Task: estimate the EAM (force field) result for TaPt3Ni (space group C2/c).
Answer: lowest optical phonon frequency at Γ (imaginary shown as negative) 51.15 cm^-1

Q: What does rev-vdW-DF2 give for V(Rh)⁰ (site 3 of 3) in RuRh2Ga3 (space group P-3m1) (36-atom supercell, elemental reference states) (remark: doubtful: it includes the strain energy of another functional's geometry)?
A: The defect formation enthalpy ΔH_f is 1.59 eV.